Zr2MoC2N [P-3m1]
functional: PBEsol
incompressibility: 280 GPa

CsLiTeO₄ [F4̄3m]
functional: r2SCAN
electron band mass: 0.71 m_0

Li₂AgCu₂ [I4/mmm]
functional: r²SCAN+SOC
remark: doubtful: it includes the strain energy of another functional's geometry
alloy formation enthalpy from the I4/mmm parent compounds Ag₃Cu₂ and Li₃Cu₂: -63.60 meV atom⁻¹

GaAl₂N₃ [Imm2], at 3 GPa
functional: BEEF-vdW
volume per atom: 10.9 Å³/atom

Rb₂Ag₂SeTe [P6̄m2], -3% biaxial strain in the (10-10) plane
functional: r2SCAN
volume per atom: 30.8 Å³/atom

CdZn5SSe5 [Cm], +2.4% shear strain between [001] and [010]
functional: PET-OMAD-S (machine-learned potential)
E_strained − E_unstrained: 0.944 meV atom⁻¹
shear component of the stress tensor: 0.546 GPa

Ti2Rh2AsP [P-4m2]
functional: MS2
computed band-gap energy: 1.08 eV

HfPd₄Au [F4̄3m]
functional: HSE06
incompressibility: 177 GPa

Ni5Al [Cmmm], -4.5% uniaxial strain along [001]
functional: PBEsol
electronic DOS in a window of about ±0.2 eV centered on the Fermi energy: 1.134 states/eV per atom
spin polarisation near the Fermi level: -41.54 %
largest on-site spin moment: 0.299 μB
E_strained − E_unstrained: 8.837 meV atom⁻¹
uniaxial stress σ (positive in tension): -5.435 GPa

Ti₂VAu [Ama2]
functional: r²SCAN+SOC
remark: doubtful: the average over energy may be far from the value at the Fermi level itself, and can even change the other way
electronic DOS in a window of about ±0.2 eV centered on the Fermi energy: 0.789 states/eV per atom

TaVNi6 [Cmmm]
functional: HSEsol
computed band-gap energy: 0.00 eV

Mg₂Cd₃Se₂Te₃ [Imm2], at 2 GPa
functional: r2SCAN
minimum optical phonon frequency ω_min at the Γ point (imaginary modes negative): 28.02 cm^-1
mean high-frequency relative permittivity: 5.998
orientationally averaged refractive index in the long-wavelength limit: 2.449